RPBE + defect scattering theory run on Al3Y [P63/mmc], interstitial Al (remark: not checked against measurements; another form has nearly the same energy) finished: residual resistivity in the dilute limit (averaged over directions) = 21.0 μΩ cm per at.%